First-principles data

Al5CuW2 in P4/mmm, no. 123 (ε_[100] = +0.8%, uniaxial) was studied in r2SCAN meta-GGA, where its lattice constant c equals 8.173 Å, its density equals 8.106 g/cm³, its mean distance to the nearest neighbour equals 2.664 Å, its shortest distance from Cu to its first shell of neighbours equals 2.664 Å, its longest distance from Cu to its first shell of neighbours equals 2.722 Å and its mean transverse strain equals -0.254 %.
inverse Heusler CoGeMn2 in F-43m, no. 216 (ε_[001] = +1%, uniaxial) was studied in DFT-LDA, where its density of states within about 0.2 eV of the Fermi level equals 0.851 states/eV per atom, its mean Fermi velocity equals 1.258 10⁵ m/s, its spin polarisation near the Fermi level equals 92.26 %, its largest spin moment on one atom equals 2.467 μB, its energy relative to the unstrained cell equals 0.418 meV/atom and its uniaxial stress, positive in tension equals 1.257 GPa.
Within PET-MAD-S 1.6 (machine-learned potential), a nanosheet of Bi2GeTe4 (uniaxial strain of +2% parallel to the shortest primitive vector) is found to have an energy relative to the unstrained cell of 2.001 meV/atom and a uniaxial stress, positive in tension of 1.353 N/m.
LiZn in R-3m, no. 166 was studied in AM05, where its density of states within about 0.2 eV of the Fermi level equals 0.320 states/eV per atom and its mean Fermi velocity equals 9.820 10⁵ m/s.
Within PET-OMat-S (machine-learned potential), TiNbRu4RhAl3 in Amm2 is found to have a shear modulus (Hill average) of 101.3 GPa, a Young's modulus (Hill average) of 260.6 GPa, a Poisson's ratio (Hill average) of 0.286, a longitudinal speed of sound in a polycrystal of 6.338 km/s, a transverse speed of sound in a polycrystal of 3.471 km/s and an elastic Debye temperature of 473.7 K.
GeO5W in Pmm2, no. 25 was studied in GGA-PBEsol (remark: doubtful: the gap is so narrow that the bands may be inverted), where its mean electron mass equals 0.25 m_e.
Hg in I4/mmm, no. 139 was studied in GGA-PBEsol (remark: doubtful: it includes the strain energy of another functional's geometry), where its energy relative to the P6/mmm structure equals -1.06 meV/atom.
MnTe2Zn in R3m, no. 160 was studied in GGA-PBEsol (remark: not the ground state), where its net moment equals 1.24 μB/atom.
Within PBE+D2, H4V2Zr in I4_1/a, no. 88 (remark: doubtful: it includes the strain energy of another functional's geometry) is found to have an energy of formation of -0.43 eV/atom.
Fe2NNi2 in P4/mmm, no. 123 was studied in HSE06 hybrid DFT, where its largest spin moment on one atom equals 2.825 μB.
Within GFN1-xTB (tight binding), TaW2MoSe8 in P3m1 (-3.6% biaxial strain in the (0001) plane, other dimensions held) is found to have a density of states within about 0.4 eV of the Fermi level of 0.316 states/eV per atom, an energy relative to the unstrained cell of 29.38 meV/atom and a mean in-plane stress, positive in tension of -7.104 GPa.
CrNiO4Sr in Pmmn, no. 59 was studied in PBE+U, where its lattice constant a equals 5.981 Å, its lattice constant b equals 11.59 Å and its lattice constant c equals 5.178 Å.